DFT results

orthorhombic Fe5Ge2 (Ibam), -1% biaxial strain in the (001) plane by PBEsol -> cell volume per atom 11.8 Å³/atom
tetragonal Ru4Ni3 (I4/mmm) by r²SCAN -> mass per unit volume 11.14 g/cm³, average nearest-neighbor distance ⟨d_NN⟩ 2.554 Å, a-axis lattice constant 2.633 Å, lattice parameter c 24.96 Å, average distance from the Ni site to its 12 nearest neighbors 2.576 Å
monoclinic Bi3SbSe2Te4 (Pm), +2% biaxial strain in the (010) plane by HSE06+D3 -> computed energy band gap 0.71 eV
triclinic ordered LiAl0.5Ga0.5S0.5Se1.5 (P1) by MACE-MPA-0 (machine-learned potential) -> arithmetic mean of the Voigt and Reuss shear moduli 18.75 GPa, VRH-averaged elastic modulus E 47.81 GPa, isotropic Poisson ratio (VRH) 0.275, longitudinal sound velocity v_l (polycrystalline) 4.196 km s⁻¹, shear sound speed (polycrystalline) 2.337 km s⁻¹, Θ_D (elastic) 272.6 K
monoclinic Ag3ReF7 (Cm) by PBEsol -> formation energy -1.37 eV/atom
monoclinic Co3RuAg6Cu6 (Pm), +1% uniaxial strain along [100], other dimensions held by HSE06 -> computed energy band gap 0.00 eV
orthorhombic Al2B3As3Sb2 (Imm2) by PBEsol -> density of states within about 0.2 eV of the Fermi energy 0.219 states/eV per atom
tetragonal Ti2FeCo (P4/mmm) by MACE-MPA-0 (machine-learned potential) -> formation energy -0.41 eV/atom
monoclinic Ni2CuSe6 (C2/m) by MACE-MPA-0 (machine-learned potential) (remark: doubtful: it includes the strain energy of another functional's geometry) -> formation energy -0.16 eV/atom
monoclinic Y6AsBi3Sb2 (C2), +3% uniaxial strain along [100], other dimensions held by PET-OMAD-S (machine-learned potential) -> strain energy per atom 7.960 meV atom⁻¹, σ (uniaxial, tension positive) 2.913 GPa
triclinic ordered Mg1.5Zn0.5InPN4 (P1), on the lattice of Mg3ZnGa2P2N8 by PBEsol -> effective mass of electrons 0.32 m0
rhombohedral Ta3Ti3Ir2 (R32) by HSE06 -> density of states within about 0.2 eV of the Fermi energy 0.510 states/eV per atom
orthorhombic CaMg3La2Ir4 (C222) by N12 -> density of states within about 0.2 eV of the Fermi energy 0.433 states/eV per atom
trigonal InMnVF6 (P-31c) by PBEsol+DMFT -> largest paramagnetic-state d-shell local moment at long times 4.912 μ_B, largest instantaneous d-shell moment m_inst 4.921 μ_B
BaCrS2 (P4/nmm), +1.5% biaxial strain in the (001) plane by WC -> density of states within about 0.2 eV of the Fermi energy 0.137 states/eV per atom, near-E_F spin polarization 74.64 %, maximum site-projected spin moment 3.659 μ_B
tetragonal ordered Ga0.25Sc0.25Al0.5N (I-4m2) by vdW-DF3-opt1 -> cell volume per atom 9.5 Å³/atom
MgHg3SeTe3 (P3m1) by PBEsol (remark: doubtful) -> cell volume per atom 32.9 Å³/atom
tetragonal Y3Ta2N5O2 (I4/mmm) by r²SCAN -> cell volume per atom 13.3 Å³/atom
triclinic CdAuF5 (P-1), -1.5% biaxial strain in the (001) plane by HSE06 -> effective mass of electrons 1.91 m0
tetragonal Ti2MnPt2CuGa2 (P-4m2) by MACE-MPA-0 (machine-learned potential) (remark: without LO-TO splitting) -> highest Γ-point phonon frequency 231 cm⁻¹
tetragonal CSe2 (carbon diselenide) (P42/mnm), at 1 GPa by HSE06+D3 -> computed lowest direct bandgap 2.805 eV
trigonal Mn2Co3Sn (P-3m1) by WC (remark: doubtful: it includes the strain energy of another functional's geometry) -> formation energy -0.04 eV/atom
orthorhombic Mg2MnSe3 (Imm2), at 4 GPa by PBEsol (remark: doubtful) -> directionally averaged hole effective mass (harmonic mean) 0.457 m0
orthorhombic GeH3Cl (germyl chloride) (Cmc21), +1% biaxial strain in the (001) plane by r²SCAN+D3(BJ) (remark: doubtful) -> directionally averaged hole effective mass (harmonic mean) 1.428 m0